Simulation summary

The band of the antisymmetric Si-Cl stretch of Cl bonded to Si (one mode per cell) at the reacting site after the step Si-H* + Si(nPr)Cl3 → Si-Si(nPr)Cl2* + HCl on Si(100)-(2×1)-H phase with all dimers doubly occupied as H–Si–Si–H (cell area 1.2 nm²) was studied in rev-vdW-DF2 (remark: not checked against measurements; the product may have lower forms), where its absolute IR intensity A per cell (E-field perpendicular to the surface) equals 3.6 km/mol.